Simulation summary

## La<sub>3</sub>HfPd<sub>12</sub> in Im-3m, spin-orbit: if heavy
the Boltzmann equation for a metal (on r²SCAN's electron-phonon coupling, with PBEsol's spin-orbit correction) results
phonon contribution to the electrical resistivity at 300 K: 11.20 μΩ·cm
lowest principal value of ρ<sub>e</sub>-ph at 300 K from r2SCAN with any correction for spin-orbit interaction: 11.20 μΩ·cm
resistivity along the most resistive direction divided by that along the least resistive (r²SCAN, any spin-orbit correction included): 1.00
electron mean free path λ at 300 K (r2SCAN, with any SOC correction): 25.6 nm
electron transport relaxation time τ<sub>tr</sub> at 300 K (Drude model, r2SCAN, incl. any SOC correction): 35.3 fs
r2SCAN resistivity of a square wire of width 8 nm at 300 K, including any spin-orbit correction: 25.8 μΩ·cm

## Ca<sub>2</sub>Rh<sub>3</sub>P in P4<sub>1</sub>32, spin-orbit: if heavy
phonons alone in r²SCAN, at 300 K results
phonon contribution to the electrical resistivity at 300 K: 57.25 μΩ·cm
electron mean free path λ at 300 K (r2SCAN, with any SOC correction): 5.5 nm

## ZrTa<sub>3</sub>C<sub>4</sub> in R-3m, spin-orbit: if heavy
the Boltzmann equation for a metal (on r²SCAN's electron-phonon coupling, with PBEsol's spin-orbit correction) results
phonon contribution to the electrical resistivity at 300 K: 26.36 μΩ·cm
lowest principal value of ρ<sub>e</sub>-ph at 300 K from r2SCAN with any correction for spin-orbit interaction: 25.72 μΩ·cm
resistivity along the most resistive direction divided by that along the least resistive (r²SCAN, any spin-orbit correction included): 1.04
electron mean free path λ at 300 K (r2SCAN, with any SOC correction): 4.1 nm
electron transport relaxation time τ<sub>tr</sub> at 300 K (Drude model, r2SCAN, incl. any SOC correction): 4.8 fs
r2SCAN resistivity of a square wire of width 8 nm at 300 K, including any spin-orbit correction: 40.4 μΩ·cm

## Pt3Cu4Zn in Pmmm, spin-orbit: if heavy
the Boltzmann equation for a metal (on r²SCAN's electron-phonon coupling, with PBEsol's spin-orbit correction) results
phonon contribution to the electrical resistivity at 300 K: 6.83 μΩ·cm
lowest principal value of ρ<sub>e</sub>-ph at 300 K from r2SCAN with any correction for spin-orbit interaction: 5.96 μΩ·cm
resistivity along the most resistive direction divided by that along the least resistive (r²SCAN, any spin-orbit correction included): 1.39
electron mean free path λ at 300 K (r2SCAN, with any SOC correction): 17.7 nm
electron transport relaxation time τ<sub>tr</sub> at 300 K (Drude model, r2SCAN, incl. any SOC correction): 23.5 fs
r2SCAN resistivity of a square wire of width 8 nm at 300 K, including any spin-orbit correction: 19.0 μΩ·cm

## Ru<sub>3</sub>Al<sub>2</sub>Si in Immm, spin-orbit: if heavy
phonons alone in r²SCAN, at 300 K results
phonon contribution to the electrical resistivity at 300 K: 8.28 μΩ·cm
300 K mean free path of conduction electrons: 11.2 nm

## Fe<sub>2</sub>Co<sub>3</sub>Ge in P-3m1
phonons alone in PBEsol, with the spins held in order, at 300 K results
phonon contribution to the electrical resistivity at 300 K: 7.93 μΩ·cm
phonon-limited electron MFP at 300 K: 20.4 nm

## InHf4N3 in P-6m2, spin-orbit: if heavy
the Boltzmann equation for a metal (on r²SCAN's electron-phonon coupling, with PBEsol's spin-orbit correction) results
phonon contribution to the electrical resistivity at 300 K: 40.79 μΩ·cm
lowest principal value of ρ<sub>e</sub>-ph at 300 K from r2SCAN with any correction for spin-orbit interaction: 33.65 μΩ·cm
resistivity along the most resistive direction divided by that along the least resistive (r²SCAN, any spin-orbit correction included): 2.11
electron mean free path λ at 300 K (r2SCAN, with any SOC correction): 15.1 nm
electron transport relaxation time τ<sub>tr</sub> at 300 K (Drude model, r2SCAN, incl. any SOC correction): 29.9 fs
r2SCAN resistivity of a square wire of width 8 nm at 300 K, including any spin-orbit correction: 81.1 μΩ·cm

## Ti3W2MoB4 in Amm2, spin-orbit: if heavy
the Boltzmann equation for a metal (on r²SCAN's electron-phonon coupling, with PBEsol's spin-orbit correction) results
phonon contribution to the electrical resistivity at 300 K: 12.94 μΩ·cm
lowest principal value of ρ<sub>e</sub>-ph at 300 K from r2SCAN with any correction for spin-orbit interaction: 8.76 μΩ·cm
resistivity along the most resistive direction divided by that along the least resistive (r²SCAN, any spin-orbit correction included): 1.95
electron mean free path λ at 300 K (r2SCAN, with any SOC correction): 14.9 nm
electron transport relaxation time τ<sub>tr</sub> at 300 K (Drude model, r2SCAN, incl. any SOC correction): 24.8 fs
r2SCAN resistivity of a square wire of width 8 nm at 300 K, including any spin-orbit correction: 24.9 μΩ·cm

## Ti4CN3 in Pm-3m, spin-orbit: if heavy
phonons alone in r²SCAN, at 300 K results
phonon contribution to the electrical resistivity at 300 K: 17.27 μΩ·cm
electron mean free path λ at 300 K (r2SCAN, with any SOC correction): 4.8 nm

## Y<sub>2</sub>NiZnSi<sub>2</sub> in P-6m2, spin-orbit: if heavy
phonons alone in r²SCAN, at 300 K results
phonon contribution to the electrical resistivity at 300 K: 47.24 μΩ·cm
electron mean free path λ at 300 K (r2SCAN, with any SOC correction): 4.0 nm

## TiTaN in P4/nmm, spin-orbit: if heavy
the Boltzmann equation for a metal (on r²SCAN's electron-phonon coupling, with PBEsol's spin-orbit correction) results
phonon contribution to the electrical resistivity at 300 K: 38.45 μΩ·cm
lowest principal value of ρ<sub>e</sub>-ph at 300 K from r2SCAN with any correction for spin-orbit interaction: 30.93 μΩ·cm
resistivity along the most resistive direction divided by that along the least resistive (r²SCAN, any spin-orbit correction included): 2.42
electron mean free path λ at 300 K (r2SCAN, with any SOC correction): 5.3 nm
electron transport relaxation time τ<sub>tr</sub> at 300 K (Drude model, r2SCAN, incl. any SOC correction): 11.7 fs
r2SCAN resistivity of a square wire of width 8 nm at 300 K, including any spin-orbit correction: 47.9 μΩ·cm

## TaMo8 in I4/mmm, spin-orbit: if heavy
the Boltzmann equation for a metal (on r²SCAN's electron-phonon coupling, with PBEsol's spin-orbit correction) results
phonon contribution to the electrical resistivity at 300 K: 7.00 μΩ·cm
lowest principal value of ρ<sub>e</sub>-ph at 300 K from r2SCAN with any correction for spin-orbit interaction: 6.22 μΩ·cm
resistivity along the most resistive direction divided by that along the least resistive (r²SCAN, any spin-orbit correction included): 1.49
300 K mean free path of conduction electrons: 19.2 nm
electron transport relaxation time τ<sub>tr</sub> at 300 K (Drude model, r2SCAN, incl. any SOC correction): 20.6 fs
r2SCAN resistivity of a square wire of width 8 nm at 300 K, including any spin-orbit correction: 18.9 μΩ·cm